DFT results

[rSCAN] cubic Mo6AlGe [Pm-3] (remark: doubtful: it includes the strain energy of another functional's geometry): energy of mixing from Mo3Ge and Mo3Al in the Pm-3n structure = -12.30 meV/atom